amorphous Ga-Zn mixed oxide with a molar Ga-to-Zn ratio of 1:1, Ga atom (bonded to 5 O; 2.70 Å from the defect) at interstitial H (charge +1; as a hydroxyl; nearest metals Zn at 2.4 Å, Zn at 2.4 Å, Zn at 2.4 Å, Zn at 2.7 Å and Ga at 2.7 Å); DFT-r2SCAN (remark: not checked against measurements; a learned potential made the glass; without the cell's charged background, about 0.2 eV higher per unit of positive charge; with the core hole its sign may differ); Ga 1s binding energy shift without final-state effects, relative to the Ga average in the defect-free film: 0.15 eV; Ga 1s binding energy shift in the initial-state approximation, relative to the same atom without the defect: 0.06 eV
a-In–Ga–Zn–O with cation ratio In:Ga:Zn = 2:3:1, Ga atom (bonded to 4 O; 3.14 Å from the defect) at an O vacancy holding two H (charge 0; as two H on metals; the missing O was bonded to 1 In and 2 Ga; nearest metals Ga at 1.8 Å, In at 2.2 Å, Ga at 2.4 Å, Ga at 3.4 Å and Ga at 3.8 Å); DFT-r2SCAN (remark: not checked against measurements; a learned potential made the glass; with the core hole its sign may differ); Ga 1s binding energy shift without final-state effects, relative to the Ga average in the defect-free film: -0.06 eV; Ga 1s binding energy shift in the initial-state approximation, relative to the same atom without the defect: -0.17 eV
amorphous Ga-Zn oxide (Ga:Zn = 5:1), Ga atom (bonded to 4 O; 3.38 Å from the defect) at an O vacancy holding one H (charge +1; as H on metal; the missing O was bonded to 3 Ga; nearest metals Ga at 1.9 Å, Ga at 2.0 Å, Ga at 2.3 Å, Ga at 3.4 Å and Ga at 3.4 Å); DFT-r2SCAN (remark: not checked against measurements; a learned potential made the glass; without the cell's charged background, about 0.2 eV higher per unit of positive charge; with the core hole its sign may differ); Ga 1s binding energy shift without final-state effects, relative to the Ga average in the defect-free film: 0.09 eV; Ga 1s binding energy shift in the initial-state approximation, relative to the same atom without the defect: 0.10 eV
amorphous In-Ga mixed oxide with a molar In-to-Ga ratio of 1:1, Ga atom (bonded to 4 O; 3.96 Å from the defect) at an O vacancy holding one H (charge +1; as H on metal; the missing O was bonded to 1 In and 2 Ga; nearest metals Ga at 1.6 Å, In at 2.2 Å, Ga at 2.8 Å, In at 3.4 Å and Ga at 3.6 Å); DFT-r2SCAN (remark: not checked against measurements; a learned potential made the glass; includes a lasting rearrangement of the glass; without the cell's charged background, about 0.2 eV higher per unit of positive charge; with the core hole its sign may differ); Ga 1s binding energy shift without final-state effects, relative to the Ga average in the defect-free film: 0.28 eV; Ga 1s binding energy shift in the initial-state approximation, relative to the same atom without the defect: -0.04 eV
a-In–Ga–Zn–O with cation ratio In:Ga:Zn = 1:4:1, Ga atom (neighbours O at 1.86, 1.87, 1.95 and 2.17 Å; H at 1.75 Å; nearest metal Ga at 2.93 Å; 1.75 Å from the defect) at an O vacancy holding one H (charge +1; as H on metal; the missing O was bonded to 1 In, 1 Ga and 1 Zn; nearest metals Ga at 1.9 Å, In at 2.2 Å, Zn at 2.2 Å, Ga at 3.4 Å and Ga at 3.6 Å); DFT-r2SCAN (remark: not checked against measurements; a learned potential made the glass; without the cell's charged background, about 0.2 eV higher per unit of positive charge; with the core hole its sign may differ); Ga 1s binding energy shift without final-state effects, relative to the Ga average in the defect-free film: 0.65 eV; Ga 1s binding energy shift in the initial-state approximation, relative to the same atom without the defect: 0.59 eV
amorphous In-Ga mixed oxide with a molar In-to-Ga ratio of 1:5, Ga atom (bonded to 5 O; 3.74 Å from the defect) at interstitial H (charge -1; as H on metal; nearest metals Ga at 1.7 Å, In at 1.8 Å, Ga at 2.3 Å, In at 2.8 Å and Ga at 3.6 Å); DFT-r2SCAN (remark: not checked against measurements; a learned potential made the glass; usually not the lowest form at this charge; without the cell's charged background, about 0.2 eV higher per unit of positive charge; with the core hole its sign may differ); Ga 1s binding energy shift without final-state effects, relative to the Ga average in the defect-free film: 0.13 eV; Ga 1s binding energy shift in the initial-state approximation, relative to the same atom without the defect: -0.04 eV
a-In–Ga–Zn–O with cation ratio In:Ga:Zn = 4:1:1, Ga atom (bonded to 4 O; 3.90 Å from the defect) at an O vacancy (charge +2; the missing O was bonded to 3 In and 2 Zn; nearest metals In at 2.3 Å, Zn at 2.5 Å, In at 2.5 Å, Zn at 2.5 Å and In at 2.6 Å); DFT-r2SCAN (remark: not checked against measurements; a learned potential made the glass; includes a lasting rearrangement of the glass; without the cell's charged background, about 0.2 eV higher per unit of positive charge; with the core hole its sign may differ); Ga 1s binding energy shift without final-state effects, relative to the Ga average in the defect-free film: 0.00 eV; Ga 1s binding energy shift in the initial-state approximation, relative to the same atom without the defect: -0.04 eV
amorphous Ga-Zn mixed oxide with a molar Ga-to-Zn ratio of 2:1, Ga atom (with a share of the trapped electrons; neighbours O at 1.84, 1.86 and 2.03 Å; nearest metal Ga at 2.37 Å; 1.58 Å from the defect) at an O vacancy (charge 0; the missing O was bonded to 3 Ga; nearest metals Ga at 1.6 Å, Ga at 1.7 Å, Zn at 3.4 Å, Zn at 3.4 Å and Ga at 3.5 Å); DFT-r2SCAN (remark: not checked against measurements; a learned potential made the glass; includes a lasting rearrangement of the glass; with the core hole its sign may differ); Ga 1s binding energy shift without final-state effects, relative to the Ga average in the defect-free film: 0.14 eV; Ga 1s binding energy shift in the initial-state approximation, relative to the same atom without the defect: 0.14 eV
a-Ga$_2$O$_3$, Ga atom (bonded to 3 O and 1 H; to 4 O without the defect; 1.70 Å from the defect) at an O vacancy holding one H (charge +1; as H on metal; the missing O was bonded to 3 Ga; nearest metals Ga at 1.7 Å, Ga at 1.9 Å, Ga at 2.8 Å, Ga at 2.9 Å and Ga at 3.2 Å); DFT-r2SCAN (remark: not checked against measurements; a learned potential made the glass; without the cell's charged background, about 0.2 eV higher per unit of positive charge; with the core hole its sign may differ); Ga 1s binding energy shift without final-state effects, relative to the Ga average in the defect-free film: 0.29 eV; Ga 1s binding energy shift in the initial-state approximation, relative to the same atom without the defect: 0.53 eV
a-In–Ga–Zn–O with cation ratio In:Ga:Zn = 3:2:1, Ga atom (bonded to 4 O; 3.97 Å from the defect) at interstitial H (charge -1; as a hydroxyl; nearest metals Ga at 2.4 Å, In at 2.8 Å, In at 3.0 Å, In at 3.2 Å and Ga at 3.2 Å); DFT-r2SCAN (remark: not checked against measurements; a learned potential made the glass; it may ionize in a larger cell; metals trap two of the electrons, and in HSE06 such forms are almost never as stable as charge +1; includes a lasting rearrangement of the glass; without the cell's charged background, about 0.2 eV higher per unit of positive charge; with the core hole its sign may differ); Ga 1s binding energy shift without final-state effects, relative to the Ga average in the defect-free film: 0.39 eV; Ga 1s binding energy shift in the initial-state approximation, relative to the same atom without the defect: 0.12 eV
amorphous InGaZnO4 (cooled at 3 K/ps), Ga atom (bonded to 5 O; 3.64 Å from the defect) at interstitial H (charge +1; as a hydroxyl; nearest metals Ga at 2.4 Å, Zn at 2.5 Å, In at 2.9 Å, Zn at 3.0 Å and Ga at 3.3 Å); DFT-r2SCAN (remark: not checked against measurements; a learned potential made the glass; without the cell's charged background, about 0.2 eV higher per unit of positive charge; with the core hole its sign may differ); Ga 1s binding energy shift without final-state effects, relative to the Ga average in the defect-free film: -0.14 eV; Ga 1s binding energy shift in the initial-state approximation, relative to the same atom without the defect: 0.01 eV
amorphous In-Ga-Zn oxide (In:Ga:Zn = 3:1:1), Ga atom (bonded to 4 O; 3.92 Å from the defect) at an O vacancy (charge +2; the missing O was bonded to 4 In; nearest metals In at 2.2 Å, In at 2.5 Å, In at 2.6 Å, In at 2.7 Å and In at 3.1 Å); DFT-r2SCAN (remark: not checked against measurements; a learned potential made the glass; without the cell's charged background, about 0.2 eV higher per unit of positive charge; with the core hole its sign may differ); Ga 1s binding energy shift without final-state effects, relative to the Ga average in the defect-free film: -0.33 eV; Ga 1s binding energy shift in the initial-state approximation, relative to the same atom without the defect: 0.05 eV
a-In–Ga–Zn–O with cation ratio In:Ga:Zn = 1:3:6, Ga atom (bonded to 4 O; 3.07 Å from the defect) (the higher in shift of 2 such) at an O vacancy (charge +2; the missing O was bonded to 1 Ga and 2 Zn; nearest metals Zn at 2.3 Å, Zn at 2.4 Å, Zn at 2.9 Å, Ga at 3.0 Å and Ga at 3.1 Å); DFT-r2SCAN (remark: not checked against measurements; a learned potential made the glass; includes a lasting rearrangement of the glass; without the cell's charged background, about 0.2 eV higher per unit of positive charge; with the core hole its sign may differ); Ga 1s binding energy shift without final-state effects, relative to the Ga average in the defect-free film: 0.34 eV; Ga 1s binding energy shift in the initial-state approximation, relative to the same atom without the defect: 0.12 eV
amorphous In-Ga mixed oxide with a molar In-to-Ga ratio of 2:1, Ga atom (bonded to 4 O; 3.10 Å from the defect) at an O vacancy with one H 4.1 Å away (charge -1; as H on metal; the missing O was bonded to 1 In and 2 Ga; the metals nearest to the vacant site are In at 1.6 Å, In at 1.6 Å, In at 2.9 Å, In at 3.2 Å and Ga at 3.5 Å); DFT-r2SCAN (remark: not checked against measurements; a learned potential made the glass; metals trap two of the electrons, and in HSE06 such forms are almost never as stable as charge +1; without the cell's charged background, about 0.2 eV higher per unit of positive charge; with the core hole its sign may differ); Ga 1s binding energy shift without final-state effects, relative to the Ga average in the defect-free film: 0.08 eV; Ga 1s binding energy shift in the initial-state approximation, relative to the same atom without the defect: -0.29 eV
amorphous In-Ga mixed oxide with a molar In-to-Ga ratio of 1:2, Ga atom (bonded to 5 O; 2.51 Å from the defect) at interstitial H (charge +1; as a hydroxyl; nearest metals Ga at 2.5 Å, Ga at 2.7 Å, Ga at 2.7 Å, In at 2.7 Å and Ga at 3.3 Å); DFT-r2SCAN (remark: not checked against measurements; a learned potential made the glass; without the cell's charged background, about 0.2 eV higher per unit of positive charge; with the core hole its sign may differ); Ga 1s binding energy shift without final-state effects, relative to the Ga average in the defect-free film: -0.12 eV; Ga 1s binding energy shift in the initial-state approximation, relative to the same atom without the defect: 0.14 eV
a-In–Ga–Zn–O with cation ratio In:Ga:Zn = 3:1:2, Ga atom (bonded to 5 O; 3.23 Å from the defect) at an O vacancy with one H 3.6 Å away (charge -1; as H on metal; the missing O was bonded to 3 In and 1 Ga; the metals nearest to the vacant site are Zn at 1.5 Å, Ga at 1.6 Å, In at 2.5 Å, Zn at 2.8 Å and Zn at 3.5 Å); DFT-r2SCAN (remark: not checked against measurements; a learned potential made the glass; it may ionize in a larger cell; metals trap two of the electrons, and in HSE06 such forms are almost never as stable as charge +1; without the cell's charged background, about 0.2 eV higher per unit of positive charge; with the core hole its sign may differ); Ga 1s binding energy shift without final-state effects, relative to the Ga average in the defect-free film: -0.08 eV; Ga 1s binding energy shift in the initial-state approximation, relative to the same atom without the defect: -0.04 eV
a-In–Ga–Zn–O with cation ratio In:Ga:Zn = 2:1:1, Ga atom (bonded to 4 O; 3.37 Å from the defect) at an O vacancy holding one H (charge -1; as H on metal; the missing O was bonded to 3 In and 1 Zn; nearest metals Zn at 1.7 Å, In at 1.9 Å, In at 2.0 Å, In at 2.4 Å and Ga at 3.7 Å); DFT-r2SCAN (remark: not checked against measurements; a learned potential made the glass; it may ionize in a larger cell; metals trap two of the electrons, and in HSE06 such forms are almost never as stable as charge +1; without the cell's charged background, about 0.2 eV higher per unit of positive charge; with the core hole its sign may differ); Ga 1s binding energy shift without final-state effects, relative to the Ga average in the defect-free film: 0.00 eV; Ga 1s binding energy shift in the initial-state approximation, relative to the same atom without the defect: -0.06 eV
amorphous Ga-Zn mixed oxide with a molar Ga-to-Zn ratio of 1:2, Ga atom (bonded to 4 O; 2.94 Å from the defect) at interstitial H (charge +1; as a hydroxyl; nearest metals Zn at 2.3 Å, Zn at 2.5 Å, Ga at 2.6 Å, Zn at 2.8 Å and Ga at 2.9 Å); DFT-r2SCAN (remark: not checked against measurements; a learned potential made the glass; includes a lasting rearrangement of the glass; without the cell's charged background, about 0.2 eV higher per unit of positive charge; with the core hole its sign may differ); Ga 1s binding energy shift without final-state effects, relative to the Ga average in the defect-free film: 0.28 eV; Ga 1s binding energy shift in the initial-state approximation, relative to the same atom without the defect: 0.04 eV
amorphous In-Ga-Zn oxide (In:Ga:Zn = 10:1:1), Ga atom (neighbours O at 1.85, 1.86, 2.06 and 2.11 Å; H at 1.62 Å; nearest metal In at 3.07 Å; 1.62 Å from the defect) at an O vacancy holding two H (charge 0; as two H on metals; the missing O was bonded to 3 In and 1 Ga; nearest metals Ga at 1.8 Å, In at 2.3 Å, In at 2.4 Å, In at 2.5 Å and In at 3.6 Å); DFT-r2SCAN (remark: not checked against measurements; a learned potential made the glass; includes a lasting rearrangement of the glass; with the core hole its sign may differ); Ga 1s binding energy shift without final-state effects, relative to the Ga average in the defect-free film: 0.20 eV; Ga 1s binding energy shift in the initial-state approximation, relative to the same atom without the defect: 0.17 eV
a-In–Ga–Zn–O with cation ratio In:Ga:Zn = 1:3:2, Ga atom (bonded to 5 O; 3.86 Å from the defect) at an O vacancy (charge 0; the missing O was bonded to 1 In and 2 Ga; nearest metals Ga at 1.6 Å, Ga at 1.8 Å, In at 2.5 Å, Ga at 3.0 Å and Zn at 3.2 Å); DFT-r2SCAN (remark: not checked against measurements; a learned potential made the glass; with the core hole its sign may differ); Ga 1s binding energy shift without final-state effects, relative to the Ga average in the defect-free film: 0.21 eV; Ga 1s binding energy shift in the initial-state approximation, relative to the same atom without the defect: 0.16 eV